First-principles data

PBEsol predicts that the (11-20) surface plane of RbSbTe<sub>2</sub> (space group #160) (8.9-Å-thick slab) has an average nearest-neighbor distance ⟨d<sub>NN</sub>⟩ of 2.998 angstrom, an extent of the slab's atomic coordinates along the surface normal of 7.304 angstrom and a minimum nearest-neighbour distance of 2.794 angstrom. HISS predicts that the (11-20) surface of Mo2C (space group R-3m) (5.9 Å film) has a DOS near E<sub>F</sub> (about ±0.2 eV) of 0.415 states/eV per atom. SevenNet-0 (machine-learned potential) predicts that Mg4CuGa (space group C2/c) has a K<sub>0</sub> of 39 GPa. r²SCAN gives Ba<sub>K</sub> in KAs<sub>2</sub> (space group #12) (1 out of 12) an a-axis length of 13.06 angstrom, a lattice constant b of 3.726 angstrom, a c lattice constant of 8.912 angstrom, an average bond length at the dopant site (10 nearest neighbors) of 3.550 angstrom and a relative change in volume per atom of 0.619 %. PBEsol gives Mg<sub>Zn</sub> (9-fold site) in Ba<sub>2</sub>Zn<sub>2</sub>Al (space group #12) (1 out of 12) an a-axis length of 11.40 angstrom, a lattice constant b of 4.914 angstrom, a c lattice constant of 11.52 angstrom, an average bond length at the dopant site (2 nearest neighbors) of 2.762 angstrom and a relative change in volume per atom of 1.985 %. PBEsol predicts that the (100) surface of Ca3Mg2Al7 (space group C2/m) (13.8 Å film) has an E<sub>vac</sub> − E<sub>F</sub> of 3.44 eV. SOGGA predicts that the (010) surface of Cd3Zn2SeTe4 (space group Imm2) (8.8 Å film) has an E<sub>vac</sub> − E<sub>CBM</sub> of 3.95 eV. MACE-MPA-0 (machine-learned potential) predicts that the (10-10) surface of HfN (space group P63/mmc) (5.4 Å film) has a surface energy σ of 1.77 J/m^2. PBEsol predicts that Ag<sub>Pd</sub> (8-fold site) in YPd<sub>3</sub>Ga<sub>4</sub> (space group #123) (16.7% Ag doping) has a DOS near E<sub>F</sub> (about ±0.4 eV) of 0.454 states/eV per atom. PET-OMat-S (machine-learned potential) predicts that Ta<sub>3</sub>Nb<sub>4</sub>C<sub>3</sub>N<sub>4</sub> (space group #156) has a polycrystalline shear modulus in the Voigt-Reuss-Hill approximation of 184.7 GPa, a Hill-averaged Young's modulus of 460.1 GPa, an elastic constant C<sub>11</sub> of 536.4 GPa, an elastic constant C<sub>12</sub> of 167.1 GPa, an elastic constant C<sub>13</sub> of 153.0 GPa and an elastic constant C<sub>33</sub> of 713.5 GPa. r²SCAN+D3(BJ) predicts that a neutral Se vacancy (site 2 of 3) in Zn4SSe3 (space group P3m1) (32-atom cell, from the pure elements) has a ΔE<sub>f</sub> of 3.95 eV. HSEsol predicts that a thin film exposing the (100) face of BaInP (thickness ≈ 8 Å, indices referred to the ordered cell) has a calculated energy band gap of 0.00 eV. HSE06 predicts that PdTl<sub>2</sub>Cl<sub>6</sub> (space group #225) has an a-axis length of 9.972 angstrom, a theoretical density of 4.876 g/cc, an average nearest-neighbor distance ⟨d<sub>NN</sub>⟩ of 2.581 angstrom and an avg. NN distance (Cl) of 2.310 angstrom. r²SCAN predicts that the (010) surface plane of FrAsH (space group #12) (11.5-Å-thick slab) has an extent of the slab's atomic coordinates along the surface normal of 8.997 angstrom and a minimum nearest-neighbour distance of 1.540 angstrom. PBEsol predicts that the (010) surface plane of V<sub>4</sub>Ni<sub>2</sub>P<sub>3</sub> (space group #38) (5.2-Å-thick slab) has a DOS near E<sub>F</sub> (about ±0.2 eV) of 0.897 states/eV per atom, a spin polarisation in the vicinity of the Fermi level of 28.05 % and a maximum atom-resolved spin moment of 0.755 Bohr magnetons. r²SCAN+rVV10 gives Ti2Ni12AlGa (space group I4/mmm) a mean atomic volume of 11.1 Å³/atom.